Mo2RuTe4 (P-1); GGA-PBEsol (remark: without LO-TO splitting); highest zone-center phonon frequency 289 cm⁻¹
Co$_3$PdNi$_4$ (C2/m); SevenNet-0 (machine-learned potential) (remark: without LO-TO splitting); highest zone-center phonon frequency 260 cm⁻¹
Ca$_2$ZrO$_4$ (I4/mmm); PET-OMat-S (machine-learned potential) (remark: without LO-TO splitting); highest zone-center phonon frequency 627 cm⁻¹
Cd6OTe5 (P3m1); MACE-MPA-0 (machine-learned potential) (remark: without LO-TO splitting); highest zone-center phonon frequency 454 cm⁻¹
ordered Hf$_{0.2}$Zr$_{0.8}$N (I4/mmm); PET-MAD-S 1.6 (machine-learned potential) (remark: without LO-TO splitting); highest zone-center phonon frequency 483 cm⁻¹
Nb$_3$W$_7$ (C2/m); PET-MAD-S 1.6 (machine-learned potential) (remark: without LO-TO splitting); highest zone-center phonon frequency 230 cm⁻¹
Cs$_2$PbCl$_2$At$_2$ (I4/mmm); PET-MAD-S 1.6 (machine-learned potential) (remark: without LO-TO splitting); highest zone-center phonon frequency 125 cm⁻¹
HfTiMn$_3$Ge$_4$ (Fmm2); MACE-MPA-0 (machine-learned potential) (remark: without LO-TO splitting); highest zone-center phonon frequency 287 cm⁻¹